Computed values

formula	system	method	remark	minimum pseudocubic lattice parameter [Å]	intermediate pseudo-cubic cell parameter [Å]	long-axis lattice parameter of the pseudocubic cell [Å]
nonpolar orthorhombic Pbcn polymorph of Hf₀.₅Zr₀.₅O₂ in which Al occupies 3.12% of the metal positions and F occupies 1.56% of the anion positions	fully relaxed Zr₁₆Hf₁₅AlO₆₃F supercell, one special quasi-random structure	r2SCAN+rVV10	not checked against measurements	4.944	5.187	5.669
HfO₂ with the antipolar Pbca structure	polar-phase (111) in-plane lattice, ε∥ = -2%, this phase in its lowest-energy epitaxial orientation	r2SCAN+rVV10	not checked against measurements	4.961	5.011	5.182